Computed values

With DD-PBE0, we obtain for oxygen vacancy (V_O) in amorphous indium gallium zinc oxide with In:Ga:Zn = 2:1:1 (remark: a learned potential made the glass; not checked against measurements; some of its traps are shallow in r2SCAN, and may ionise in a larger cell) a σ of ε(+2/0) over sites, after any downhill hop at each charge of 0.29 eV.